With DFT (r2SCAN), we obtain for Ag₄Zn₈Al [Pmm2] a colour CIELAB (L*) of 85, a colour CIELAB (a*) of 1, a colour CIELAB (b*) of -2 and a colour CIELAB (C*) of 3.

With DFT (r2SCAN), we obtain for Sc₃RuCu₂ [P4/mmm] a colour CIELAB (L*) of 74, a colour CIELAB (a*) of -4, a colour CIELAB (b*) of 6 and a colour CIELAB (C*) of 7.

Calculations on MnFe₂Co₃ [P4/mmm] with DFT (r2SCAN) yield a colour CIELAB (L*) of 78, a colour CIELAB (a*) of 1, a colour CIELAB (b*) of 1 and a colour CIELAB (C*) of 1.

With DFT (r2SCAN), we obtain for RuRhPt₂ [Cm] a colour CIELAB (L*) of 91, a colour CIELAB (a*) of 0.00, a colour CIELAB (b*) of 2 and a colour CIELAB (C*) of 2.

Calculations on Ta₆W₅Ge [Immm] with DFT (r2SCAN) yield a colour CIELAB (L*) of 80, a colour CIELAB (a*) of 2, a colour CIELAB (b*) of 3 and a colour CIELAB (C*) of 3.

With DFT (r2SCAN), we obtain for Ba₂Pd [I4₁/amd] a colour CIELAB (L*) of 72, a colour CIELAB (a*) of -5, a colour CIELAB (b*) of 19 and a colour CIELAB (C*) of 20.

Calculations on Nb₆NiGa₂ [P6̄2m] with DFT (r2SCAN) yield a colour CIELAB (L*) of 80, a colour CIELAB (a*) of 1, a colour CIELAB (b*) of 3 and a colour CIELAB (C*) of 3.

With DFT (r2SCAN), we obtain for ScNb₂Al₄ [I4/mmm] a colour CIELAB (L*) of 76, a colour CIELAB (a*) of 0.00, a colour CIELAB (b*) of -1 and a colour CIELAB (C*) of 1.

With DFT (r2SCAN), we obtain for YAu₃Zn₂ [P6₃/mmc] a colour CIELAB (L*) of 86, a colour CIELAB (a*) of -2, a colour CIELAB (b*) of 14 and a colour CIELAB (C*) of 14.

With DFT (r2SCAN), we obtain for TaPd₅Pt₆ [Immm] a colour CIELAB (L*) of 85, a colour CIELAB (a*) of 1, a colour CIELAB (b*) of 2 and a colour CIELAB (C*) of 2.

With DFT (r2SCAN), we obtain for molybdenum mononitride [P6₃/mmc] a colour CIELAB (L*) of 82, a colour CIELAB (a*) of 3, a colour CIELAB (b*) of 24 and a colour CIELAB (C*) of 24.

With DFT (r2SCAN), we obtain for Ca₄C₃S [P1] a colour CIELAB (L*) of 57, a colour CIELAB (a*) of -5, a colour CIELAB (b*) of -4 and a colour CIELAB (C*) of 7.